Task: estimate the PBE0-D3(BJ) result for the gas-phase reaction cyclo[CH(SiI3)CHCHCHCH] → cyclo[CH(SiI2)CHCHCHCH] + I (remark: not checked against measurements).
Answer: 298 K enthalpy of reaction 284.2 kJ/mol and Δ_rS(298 K, 1 bar) 149 J/(mol K)

Task: estimate the ωB97M(2)//PBE0-D3(BJ) result for the gas-phase reaction Y(MeCp)3 + NH3 → Y(MeCp)2(NH2) + MeCpH (remark: not checked against measurements).
Answer: molar enthalpy of reaction, Δ_rH_m, at 298 K 85.1 kJ/mol

Q: What does PBE0-D3(BJ)//ωB97X-D3(BJ) give for the gas-phase insertion Pt(MeCp)(CH3)3 + SiH2 → Pt(SiH2CH3)(MeCp)(CH3)2 (remark: the same calculation in ωB97M-V missed its lab check on transition metals' reaction enthalpies)?
A: The H(products) − H(reactants) at 298 K is -363.4 kJ/mol.

Q: What does RPBE//PBE0-D3(BJ) give for the gas-phase reaction Pt(CH3)2(CO)2 → Pt(CH3)(CO)2 + CH3 (remark: not checked against measurements)?
A: The 298 K enthalpy of reaction is 220.0 kJ/mol.